## PdCuAu4 (space group C2/m)
r2SCAN meta-GGA results
absorptive part of the interband relative permittivity at 3 eV: 8.3
absorptive part of the interband relative permittivity at 5 eV: 5.0

## SnMnTl2I6 (space group R3, no. 146)
r2SCAN+U+rVV10 results
electron DOS effective mass: 1.1 mₑ
conduction-band effective DOS at room temperature: 2.8e+19 per cm³
gap to the next-higher conduction band in the same spin channel: 0.38 eV
hole effective mass mp*: 1.9 mₑ
valence band DOS mass: 2.6 mₑ
Nv at room temperature: 1e+20 per cm³